Crystal & Theory & Specific resistance [fΩ m²] \\
\hline
second configuration of the (11-24) grain boundary in ruthenium & LDA (CP2K, on a learned potential's structure) & 0.6704 \\